Compound	Symmetry	Functional	Result
Y6PSe2S3	C2/m	DFT (r2SCAN)	average QTAIM charge of Y 1.73 e; average QTAIM charge of P -2.15 e; average QTAIM charge of Se -1.55 e; average QTAIM charge of S -1.72 e
IrNiZr₂	Pmn2₁, No. 31	DFT (r2SCAN)	V_zz at the Ni nucleus 2.63 ×10²¹ V/m²; Ni quadrupolar asymmetry parameter η_Q 0.82; magnitude of the Ni quadrupole coupling constant 10.3 MHz; maximum nickel nuclear quadrupole resonance (NQR) frequency 5.70 MHz
UPa₃Cs₄O₁₂	Im3̄m, No. 229	DFT (r2SCAN)	conduction-band density-of-states effective mass 20 mₑ; effective conduction band density of states (300 K) 2.3e+21 per cm³; spacing of the two lowest conduction bands in the spin channel of the CBM 0.00 eV; energy of the opposite-spin conduction band minimum above the CBM 0.01 eV; hole density-of-states effective mass 11 mₑ; VB effective density of states at 300 K 9.1e+20 per cm³
MoNa₂RbF₆	Pnnm, No. 58	r2SCAN+U shifted to the HSE06 gap	direct absorption edge (α = 1 μm⁻¹) 7.16 eV; calculated excess of the optical onset over the energy gap 3.35 eV; direct absorption edge (α = 10 μm⁻¹) 8.20 eV; 589 nm absorption coefficient due to k-conserving transitions 0.00 per μm; ideal solar cell efficiency η (thickness L = 0.5 μm, direct absorption) 0.0 %
PuY₆O₁₂	R3̄, No. 148	DFT (r2SCAN)	d_NN(Pu–O) 2.07 Å; d_NN(Y–O) 2.21 Å
SrMg2Cu2Ge2	R-3m	DFT (r2SCAN)	stiffness matrix element C11 154 GPa; stiffness matrix element C12 37.2 GPa; stiffness matrix element C13 24.8 GPa; stiffness matrix element C33 99.0 GPa; stiffness matrix element C44 36.7 GPa; stiffness matrix element C14 10.6 GPa
MoTeS	R3m, No. 160	r2SCAN with spin–orbit coupling	valence-band spin splitting 0.00 meV; energy separation of the spin-split conduction bands 33 meV
RhMnO₄	I4₁md, No. 109	r2SCAN+U	ε″ (interband, 3 eV) 6.4; ε″ (interband, 5 eV) 9.4